- amorphous Ga-Zn mixed oxide with a molar Ga-to-Zn ratio of 2:1, Ga atom (bonded to 3 O and 1 H; to 4 O without the defect; 1.60 Å from the defect) at an O vacancy holding one H (charge +1; as H on metal; the missing O was bonded to 3 Ga; nearest metals Ga at 1.6 Å, Ga at 2.2 Å, Ga at 2.7 Å, Zn at 3.2 Å and Ga at 3.5 Å): LAK on r2SCAN geometries (remark: such values missed their lab check; a learned potential made the glass) ⁷¹Ga quadrupole coupling C_Q (eQV_zz/h) 20.6 MHz
- In-Ga-Zn oxide (amorphous, 1:2:1 metal atomic ratio), Ga atom (bonded to 5 O; to 4 O without the defect; 3.34 Å from the defect) at an O vacancy with one H 3.3 Å away (charge -1; as H on metal; the missing O was bonded to 2 Ga and 1 Zn; the metals nearest to the vacant site are In at 1.5 Å, Ga at 1.8 Å, Zn at 2.1 Å, In at 3.2 Å and Ga at 3.3 Å): HSE06 on r2SCAN geometries (remark: such values missed their lab check; a learned potential made the glass; metals trap two of the electrons, and in HSE06 such forms are almost never as stable as charge +1) ⁷¹Ga quadrupole coupling C_Q (eQV_zz/h) 12.5 MHz
- amorphous In-Ga-Zn oxide (In:Ga:Zn = 1:1:4), Ga atom (bonded to 4 O at 1.80 to 1.84 Å), defect-free, quenched sample 5: LAK on r2SCAN geometries (remark: such values missed their lab check; a learned potential made the glass) ⁷¹Ga quadrupole coupling C_Q (eQV_zz/h) -12.1 MHz
- amorphous In-Ga oxide (In:Ga = 1:2), Ga atom (bonded to 5 O at 1.86 to 2.06 Å) (the lower in coupling of 2 such), defect-free, quenched sample 8: LAK on r2SCAN geometries (remark: such values missed their lab check; a learned potential made the glass) ⁷¹Ga quadrupole coupling C_Q (eQV_zz/h) -14.7 MHz
- amorphous Ga-Zn mixed oxide with a molar Ga-to-Zn ratio of 1:1, Ga atom (with a share of the trapped electrons; neighbours O at 1.82, 1.87 and 1.99 Å; nearest metal Zn at 2.62 Å; 1.5 Å from the defect) at an O vacancy with one H 2.2 Å away (charge -1; as H on metal; the missing O was bonded to 1 Ga and 3 Zn; the metals nearest to the vacant site are Ga at 1.5 Å, Zn at 1.7 Å, Zn at 1.8 Å, Zn at 2.0 Å and Ga at 3.3 Å): LAK on r2SCAN geometries (remark: such values missed their lab check; a learned potential made the glass; metals trap two of the electrons) ⁷¹Ga quadrupole coupling C_Q (eQV_zz/h) 26.3 MHz, asymmetry parameter of the nuclear quadrupole interaction 0.34
- amorphous Ga-Zn mixed oxide with a molar Ga-to-Zn ratio of 1:2, Ga atom (neighbours O at 1.82, 1.86 and 1.90 Å; H at 1.58 Å; nearest metal Ga at 2.96 Å; 1.58 Å from the defect) at an O vacancy holding one H (charge +1; as H on metal; the missing O was bonded to 1 Ga and 2 Zn; nearest metals Ga at 1.7 Å, Zn at 2.0 Å, Zn at 2.1 Å, Ga at 3.0 Å and Zn at 3.4 Å): LAK on r2SCAN geometries (remark: such values missed their lab check; a learned potential made the glass) ⁷¹Ga quadrupole coupling C_Q (eQV_zz/h) -16.8 MHz, asymmetry parameter of the nuclear quadrupole interaction 0.88
- amorphous In-Ga mixed oxide with a molar In-to-Ga ratio of 1:5, Ga atom (bonded to 4 O; 3.38 Å from the defect) at an O vacancy (charge +2; the missing O was bonded to 3 Ga; nearest metals Ga at 1.4 Å, Ga at 2.2 Å, Ga at 2.4 Å, Ga at 3.4 Å and Ga at 3.5 Å): r2SCAN meta-GGA (remark: such values missed their lab check; a learned potential made the glass; the structure isn't a minimum in HSE06; includes a lasting rearrangement of the glass) ⁷¹Ga quadrupole coupling C_Q (eQV_zz/h) 15.1 MHz, asymmetry parameter of the nuclear quadrupole interaction 0.35
- amorphous In-Ga mixed oxide with a molar In-to-Ga ratio of 1:1, Ga atom (bonded to 4 O; 3.46 Å from the defect) at an O vacancy holding one H (charge -1; as H on metal; the missing O was bonded to 1 In and 2 Ga; nearest metals Ga at 1.7 Å, In at 2.0 Å, Ga at 3.0 Å, Ga at 3.5 Å and Ga at 3.5 Å): LAK on r2SCAN geometries (remark: such values missed their lab check; a learned potential made the glass; it may ionize in a larger cell; metals trap two of the electrons, and in HSE06 such forms are almost never as stable as charge +1; includes a lasting rearrangement of the glass) ⁷¹Ga quadrupole coupling C_Q (eQV_zz/h) -21.3 MHz
- amorphous Ga2O3, Ga atom (bonded to 4 O; 2.94 Å from the defect) at interstitial H (charge -1; as a hydroxyl; nearest metals Ga at 2.4 Å, Ga at 2.5 Å, Ga at 2.7 Å, Ga at 2.7 Å and Ga at 2.8 Å): HSE06 on r2SCAN geometries (remark: such values missed their lab check; a learned potential made the glass; metals trap two of the electrons; the sign means little, as η is near 1) ⁷¹Ga quadrupole coupling C_Q (eQV_zz/h) 20.7 MHz
- In-Ga-Zn oxide (amorphous, 1:1:2 metal atomic ratio), Ga atom (bonded to 4 O at 1.81 to 1.90 Å), quenched sample no. 8, free of defects: LAK on r2SCAN geometries (remark: such values missed their lab check; a learned potential made the glass) ⁷¹Ga quadrupole coupling C_Q (eQV_zz/h) -19.1 MHz
- amorphous In-Ga mixed oxide with a molar In-to-Ga ratio of 2:1, Ga atom (bonded to 5 O at 1.87 to 2.13 Å), quenched sample no. 6, free of defects: r2SCAN with semicore states (remark: such values missed their lab check; a learned potential made the glass; the sign means little, as η is near 1) ⁷¹Ga quadrupole coupling C_Q (eQV_zz/h) -19.6 MHz
- amorphous Ga-Zn mixed oxide with a molar Ga-to-Zn ratio of 5:1, Ga atom (bonded to 4 O; 3.76 Å from the defect) at interstitial H (charge +1; as a hydroxyl; nearest metals Ga at 2.5 Å, Ga at 2.5 Å, Ga at 2.8 Å, Zn at 3.1 Å and Zn at 3.3 Å): LAK on r2SCAN geometries (remark: such values missed their lab check; a learned potential made the glass) ⁷¹Ga quadrupole coupling C_Q (eQV_zz/h) 9.7 MHz
- In-Ga-Zn oxide (amorphous, 4:1:1 metal atomic ratio), Ga atom (bonded to 4 O; 3.90 Å from the defect) at an O vacancy (charge +2; the missing O was bonded to 3 In and 2 Zn; nearest metals In at 2.3 Å, Zn at 2.5 Å, In at 2.5 Å, Zn at 2.5 Å and In at 2.6 Å): LAK on r2SCAN geometries (remark: such values missed their lab check; a learned potential made the glass; includes a lasting rearrangement of the glass) ⁷¹Ga quadrupole coupling C_Q (eQV_zz/h) 21.0 MHz
- amorphous In-Ga-Zn oxide (In:Ga:Zn = 1:3:6), Ga atom (neighbours O at 1.82, 1.83 and 1.90 Å; H at 1.70 Å; nearest metal Zn at 3.08 Å; 1.7 Å from the defect) at an O vacancy holding one H (charge +1; as H on metal; the missing O was bonded to 1 Ga and 2 Zn; nearest metals Zn at 1.8 Å, Ga at 1.8 Å, Ga at 2.8 Å, Zn at 2.9 Å and Zn at 3.4 Å): r2SCAN meta-GGA (remark: such values missed their lab check; a learned potential made the glass) ⁷¹Ga quadrupole coupling C_Q (eQV_zz/h) -18.1 MHz, asymmetry parameter of the nuclear quadrupole interaction 0.81
- amorphous In-Ga-Zn oxide (In:Ga:Zn = 3:2:1), Ga atom (bonded to 4 O; 2.61 Å from the defect) at interstitial H (charge -1; as a hydroxyl; nearest metals In at 2.5 Å, In at 2.6 Å, Ga at 2.6 Å, In at 2.6 Å and In at 2.8 Å): HSE06 on r2SCAN geometries (remark: such values missed their lab check; a learned potential made the glass; it may ionize in a larger cell; metals trap two of the electrons, and in HSE06 such forms are almost never as stable as charge +1) ⁷¹Ga quadrupole coupling C_Q (eQV_zz/h) 18.3 MHz
- In-Ga-Zn oxide (amorphous, 1:4:1 metal atomic ratio), Ga atom (bonded to 6 O at 1.90 to 2.21 Å), quenched sample no. 8, free of defects: LAK on r2SCAN geometries (remark: such values missed their lab check; a learned potential made the glass) ⁷¹Ga quadrupole coupling C_Q (eQV_zz/h) 26.5 MHz